1. Zr$_{2}$Hf$_{2}$CN (space group Cmmm), Cl$_{N}$, 1 in 4: SevenNet-l3i5 (machine-learned potential) ΔE$_{sub}$ 2.3 eV
2. In$_{6}$Au$_{5}$Sb$_{4}$ (space group P1), Pb$_{In}$ (site 5 of 6), 1 in 12: DFT (PBEsol) ΔE$_{sub}$ 0.3 eV
3. ZrScP$_{2}$ (space group R$\bar{3}$m), Ta$_{Zr}$, 1 in 7: HSE06 hybrid DFT ΔE$_{sub}$ 2.0 eV
4. ZnCdMg$_{2}$O$_{4}$ (space group P3m1), F$_{O}$ (next to 1 Cd and 3 Zn), 1 in 16: r2SCAN+D3(BJ)-ATM (remark: doubtful: it includes the strain energy of another functional's geometry) ΔE$_{sub}$ -0.1 eV
5. Zn$_{5}$Cd$_{5}$S$_{8}$Te$_{2}$ (space group P1), Sb$_{Cd}$ (site 5 of 5), 1 in 10: DFT-LDA (remark: doubtful: it includes the strain energy of another functional's geometry) ΔE$_{sub}$ 2.5 eV
6. Mo$_{3}$S$_{5}$Se (space group P3m1), Ta$_{Mo}$ (site 2 of 3), 1 in 12: rVV10 ΔE$_{sub}$ -0.7 eV
7. InSnO$_{4}$ (space group I$\bar{4}$m2), Pb$_{Sn}$, 1 in 5: PET-MAD-S 1.6 (machine-learned potential) ΔE$_{sub}$ 2.7 eV
8. breyite (CaSiO3) (space group P-1), Bi substituting for Ca (site 1 of 3), 1 in 6: AM05 (remark: doubtful: it includes the strain energy of another functional's geometry) ΔE$_{sub}$ 6.4 eV
9. Sn4SbP2 (space group R-3m), Bi substituting for Sn (6-fold site), 1 in 16: DFT (PBEsol) ΔE$_{sub}$ 0.2 eV
10. Ga$_{4}$N$_{3}$As (space group Pm), Si$_{As}$, 1 in 4: r2SCAN+rVV10 ΔE$_{sub}$ 0.9 eV
11. Heusler AlCu$_{2}$Ti, As$_{Al}$, 1 in 8: SevenNet-0 (machine-learned potential) ΔE$_{sub}$ 0.6 eV
12. MoTiC (space group R3m), Nb$_{Mo}$ (site 2 of 2), 1 in 8: r2SCAN meta-GGA ΔE$_{sub}$ -0.3 eV
13. SnSi$_{4}$C$_{5}$ (space group Cm), Al$_{Si}$ (site 1 of 4), 1 in 12: MACE-MPA-0 (machine-learned potential) ΔE$_{sub}$ 0.2 eV
14. ZnTe (zinc telluride) (space group P6$_{4}$22), Ta$_{Zn}$, 1 in 12: DFT-LDA (remark: doubtful: it includes the strain energy of another functional's geometry) ΔE$_{sub}$ 2.5 eV
15. AlRhZrMg (space group F$\bar{4}$3m), Hg$_{Al}$, 1 in 8: MS1 (remark: doubtful: it includes the strain energy of another functional's geometry) ΔE$_{sub}$ 0.9 eV
16. ZnRuZr$_{2}$ (space group P4/mmm), Ir$_{Ru}$, 1 in 8: r2SCAN meta-GGA ΔE$_{sub}$ -0.4 eV
17. In2GaAlAs4 (space group R3m), Ge substituting for Al, 1 in 4: SevenNet-l3i5 (machine-learned potential) ΔE$_{sub}$ 1.1 eV
18. Au$_{2}$Sr$_{2}$Ge$_{3}$ (space group P2$_{1}$/m), As$_{Ge}$ (9-fold site), 1 in 12: HSE06 hybrid DFT ΔE$_{sub}$ -0.6 eV
19. As$_{4}$S$_{3}$Te$_{3}$, P$_{Te}$ (6-fold site) in a sheet, 1 in 6: r2SCAN+D3(BJ) (remark: doubtful: it includes the strain energy of another functional's geometry) ΔE$_{sub}$ 0.6 eV
20. Al$_{3}$PdZr$_{2}$ (space group R$\bar{3}$m), Y$_{Zr}$, 1 in 8: r2SCAN meta-GGA ΔE$_{sub}$ 0.3 eV
21. Bi$_{3}$Sb$_{3}$S$_{4}$Te$_{5}$ (space group P1), Pb$_{Bi}$ (next to 3 S and 3 Te), 1 in 6: BEEF-vdW (remark: doubtful: it includes the strain energy of another functional's geometry) ΔE$_{sub}$ 0.1 eV
22. Zn$_{4}$PdPt$_{3}$Ca$_{2}$ (space group P$\bar{4}$m2), Li$_{Zn}$ (site 2 of 3), 1 in 16: r2SCAN+D3(BJ) ΔE$_{sub}$ 0.1 eV
23. Ni$_{3}$Mg$_{2}$B (space group R$\bar{3}$m), Pt$_{Ni}$, 1 in 12: r2SCAN meta-GGA ΔE$_{sub}$ -0.9 eV
24. Zn$_{7}$Ru$_{9}$Sb$_{8}$ (space group Fm$\bar{3}$m), In$_{Zn}$ (8-fold site), 1 in 7: PET-OMat-S (machine-learned potential) ΔE$_{sub}$ 1.2 eV
25. AgPd$_{2}$Y$_{4}$ (space group R$\bar{3}$m), Co$_{Pd}$, 1 in 8: HSE06 hybrid DFT ΔE$_{sub}$ 2.3 eV
26. Ta$_{2}$SrBa$_{3}$O$_{9}$ (space group P$\bar{3}$m1), Ni$_{Ta}$, 1 in 4: r2SCAN+rVV10 ΔE$_{sub}$ 10.2 eV
27. Sn$_{2}$Ca$_{4}$N (space group I4$_{1}$/amd), O$_{N}$, 1 in 4: DFT (PBEsol) ΔE$_{sub}$ -3.3 eV
28. CuYBaTe$_{3}$ (space group Cmcm), Br$_{Te}$ (6-fold site), 1 in 18: WC (remark: doubtful: it includes the strain energy of another functional's geometry) ΔE$_{sub}$ -0.4 eV
29. Y$_{5}$Te (space group P4/mmm), P$_{Te}$, 1 in 4: r2SCAN meta-GGA ΔE$_{sub}$ 0.3 eV
30. VIr3 (space group Pm-3m), Nb substituting for V, 1 in 8: DFT-LDA (remark: doubtful: it includes the strain energy of another functional's geometry) ΔE$_{sub}$ -0.5 eV
31. Ga$_{2}$Ru$_{3}$La$_{5}$ (space group I2$_{1}$3), Sn$_{Ga}$, 1 in 8: r2SCAN+D3(BJ)-ATM ΔE$_{sub}$ -0.2 eV
32. Sc5Si2Sb (space group Fmmm), Lu substituting for Sc (4-fold site), 1 in 20: HSE06 hybrid DFT ΔE$_{sub}$ 0.3 eV